Simulation summary

| formula | symmetry | case | method | remark | highest zone-center phonon frequency [cm-1] |
|---|---|---|---|---|---|
| Ca2RhAuN | P4/mmm | - | PBEsol | without LO-TO splitting | 827 |
| 1T-TiS2 | - | +1% uniaxial strain along [11-20] | r2SCAN+D3(BJ) | without LO-TO splitting | 376 |